DFT results

- bond scission of adsorbed CH₃C(C)CH₂ that gives CH₃C(C)CH* and H* on ruthenium (0001): rev-vdW-DF2 C-H distance in the transition state (breaking bond) 1.59 Å, magnitude of the transition state's imaginary frequency (rigid slab) 822 cm-1, net Bader charge on the adsorbate in the transition state -0.74 e, zero-point correction to the forward barrier -0.13 eV